Computed values

Task: estimate the DFT-PBEsol result for YPo (space group P6_3/mmc).
Answer: K0 58 GPa